According to LDA, the In_{Sn} defect in HfTaSn2S8 (space group C2/m) (1-in-4 replacement) has a density of states within about 0.4 eV of the Fermi level of 0.318 states/eV per atom.
According to PET-OMat-S (machine-learned potential), Pd8CdGa3 (space group P1) has a volume of 15.6 Å³/atom.
At the PBEsol level, the (100) face of ScTiTaO6 (space group P4_2nm) (7.1 Å thin film) shows an ionization energy of 7.79 eV.
At the rev-vdW-DF2 level, In2Al3GaSe6 (space group Cm) shows a mean electron effective mass of 0.28 m_e.